| Compound | Case | Functional | Remark | Initial-state O 1s core-level shift (CLS) from the mean O binding energy in the defect-free film [eV] | O 1s binding energy shift without final-state effects, relative to the same atom in the absence of the defect [eV] |
|---|---|---|---|---|---|
| amorphous InGaZnO4 of low density (4.75 g/cm³) | O atom (bonded to 1 Ga and 2 Zn; 3.78 Å from the defect) at interstitial H (charge +1; as a hydroxyl; nearest metals Zn at 2.4 Å, Zn at 2.4 Å, Ga at 2.7 Å, In at 2.9 Å and Zn at 3.4 Å) | r2SCAN meta-GGA | not checked against measurements; a learned potential made the glass; without the cell's charged background, about 0.2 eV higher per unit of positive charge; with the core hole its sign may differ | 0.00 | -0.04 |